Formula; Space group; Case; Method; Remark; γ_surf [J m⁻²]
(101)-oriented tetragonal Co2CuZr2 surface; P4/mbm, tetragonal; 12.2-Å-thick slab; r²SCAN+rVV10; -; 2.11
(001)-oriented monoclinic MgNaO2Rb surface; C2/c, monoclinic; 9.3-Å-thick slab; DFT (LDA); doubtful: it includes the strain energy of another functional's geometry; 0.88
(10-10)-oriented hexagonal Ge2Ni6Si surface; P-62m, hexagonal; 11.1-Å-thick slab; DFT-PBEsol; -; 1.98
(001)-oriented monoclinic Cl4ErNa surface; P2/c, monoclinic; 6.8-Å-thick slab; MACE-MPA-0 (machine-learned potential); -; 0.25
(110)-oriented orthorhombic AuInLa surface; Pnma, orthorhombic; 8.1-Å-thick slab; PET-OMAD-S (machine-learned potential); -; 1.01
(010)-oriented monoclinic Cu2GaY2 surface; C2/c, monoclinic; 10.8-Å-thick slab; MACE-MPA-0 (machine-learned potential); -; 1.17
(10-11)-oriented ilmenite-type zinc metagermanate surface; -; 8.2-Å-thick slab; DFT-PBEsol; -; 1.43
Zr4CoPt; P4/mcc; (101) surface, 8.3 Å film; HSE03; doubtful: it includes the strain energy of another functional's geometry; 1.80